Q: What does DFT-PBEsol give for the band of the Mo-Cl stretch of Cl bonded to Mo (mixed with the skeletal bend at Mo bonded to Cl and three O; one mode per cell) at the reacting site before the step O-H* + O-MoO2Cl* → (O)2MoO2* + HCl (earlier: MoO2Cl2 binds at O-H and loses Cl as HCl) on Si(100)-2×1 saturated with one OH and one H per dimer (OH groups aligned on one side of the row) (cell area 1.2 nm²) (remark: not checked against measurements; another conformer than in r2SCAN+rVV10)?
A: The surface-normal component of the infrared intensity per cell is 30 km/mol.

Task: estimate the DFT-PBEsol result for the band of the bend of OH bonded to Si (mixed with the Si-O stretch of OH bonded to Si; the higher in wavenumber of 2 such; one mode per cell) at the reacting site after the step In-O-H* + HfCl4 → In-O-HfCl3* + HCl (earlier: InMe3 binds at O-H and loses Me as CH4, then H2O replaces the grafted group's Me with OH, releasing CH4 (twice)) on (101) surface of α-cristobalite SiO2 with 4.9 Q³ silanols/nm² (cell area 1.6 nm²) (remark: not checked against measurements; another conformer than in r2SCAN+rVV10; the product may have lower forms; rough, from few k-points).
Answer: infrared band strength per cell, summed over the two in-plane axes 26 km/mol

Q: What does DFT-PBEsol give for the band of the antisymmetric Hf-O stretch of O bonded to three Hf (the 2nd highest in wavenumber of 3 such; one mode per cell) at the reacting site before the step O-H* + (O)2HfCl2* → (O)3HfCl* + HCl (earlier: HfCl4 binds at O-H and loses Cl as HCl, then the grafted group loses Cl as HCl to another O-H; one surface proton had also moved) on (001) facet of monoclinic HfO2 hydroxylated to 7.6 bridging OH sites per nm² (cell area 1.1 nm²) (remark: not checked against measurements)?
A: The surface-normal component of the infrared intensity per cell is 1.3 km/mol.

Q: What does DFT-PBEsol give for the band of the skeletal bend at C bonded to three C and N (mixed with the rock of CH3 bonded to C; the 2nd highest in wavenumber of 3 such; one mode per cell) at the reacting site before the step O-H* + O-SiH2(NHtBu)* → (O)2SiH2* + tBuNH2 (earlier: SiH2(NHtBu)2 binds at O-H and loses NHtBu as tBuNH2) on a-InGaZnO4 terminated by OH at an areal density of 6.9 nm⁻² (cell area 1.2 nm²) (remark: not checked against measurements; one small patch, and a learned potential made the glass)?
A: The surface-normal component of the infrared intensity per cell is 0.0 km/mol.

Task: estimate the rev-vdW-DF2 result for the band of the symmetric N-H stretch of weakly hydrogen-bonded NH2 bonded to Si (3 modes per cell) at the reacting site before the step N-H* + RuCp2 → N-Ru(C5H5)* + CpH on (0001)-oriented β-Si3N4 with 6.0 NH2 and 6.0 NH surface species per nm² (cell area 1.5 nm²) (remark: not checked against measurements).
Answer: surface-normal component of the infrared intensity per cell 0.1 km/mol

Task: estimate the rev-vdW-DF2 result for the band of the antisymmetric deformation of CH3 bonded to Si (2 modes per cell) at the reacting site after the step SiH3CH3(g) → SiH2CH3* + H* (at the two atoms of one dimer (bare Ge and bare Ge)) on clean Ge(001)-(2×1) surface (cell area 2.6 nm²) (remark: not checked against measurements; the product may have lower forms).
Answer: surface-normal component of the infrared intensity per cell 4.0 km/mol

Q: What does DFT-PBEsol give for the band of the bend of CH bonded to two C and Ru (mixed with the C-C stretch of CH bonded to two C and Ru; the 4th highest in wavenumber of 6 such; 2 modes per cell) at the reacting site after the step RuCp2 → Ru(C5H5)* + C5H5* on bare molybdenum (110) substrate (cell area 1.1 nm²) (remark: not checked against measurements; the product may have lower forms)?
A: The surface-normal component of the infrared intensity per cell is 0.0 km/mol.

Task: estimate the DFT-PBEsol result for the band of the skeletal bend at Si bonded to three C and three Ru (mixed with the symmetric Ru-Si stretch of Si bonded to three C and three Ru; Ru-C stretch of CH3 bonded to Ru and Si; one mode per cell) at the reacting site after the step SiHMe3 → SiMe3* + H* on bare ruthenium (0001) substrate (cell area 1.0 nm²) (remark: not checked against measurements; the product may have lower forms).
Answer: surface-normal component of the infrared intensity per cell 4.3 km/mol